According to r2SCAN on r2SCAN+rVV10 geometries, a free-standing (101) slab of polar orthorhombic (Pca21) Hf0.5Zr0.5O2 with 8 cation layers (c is the polar axis, cation planes alternate between Hf and Zr, equilibrium in-plane lattice, areas of the original cut, nothing adsorbed, face names follow the as-cut polarization) (remark: not checked against measurements; the film left that phase as it relaxed, and what it became depends on the search) has a slab energy in excess of the bulk crystal divided by the total area of both surfaces of 1.206 J/m2, an excess energy over the monoclinic bulk crystal (space group P21/c) of 400.9 meV per cation and a vacuum level difference between the polar faces (positive minus negative) of 0.20 eV.
At the r2SCAN on r2SCAN+rVV10 geometries level, a free-standing (001) slab of monoclinic (P21/c) ZrO2 with 2 cation layers (pristine surfaces, 2D lattice optimized, areas of the initial as-cut cell) (remark: not checked against measurements; the film left that phase as it relaxed, and what it became depends on the search) shows a slab energy in excess of the bulk crystal divided by the total area of both surfaces of 0.810 J/m2, an excess energy over the monoclinic bulk crystal (space group P21/c) of 678.9 meV per cation and a size of the vacuum-level shift from one face to the other of 0.00 eV.